Task: estimate the DFT (LDA) result for ordered Na<sub>0.5</sub>K<sub>0.5</sub>H in R3m.
Answer: cell volume per atom 16.7 Å³ per atom

Q: What does DFT-r2SCAN give for NbMo<sub>2</sub>CrO<sub>6</sub> in R3 (remark: doubtful)?
A: The cell volume per atom is 10.8 Å³ per atom.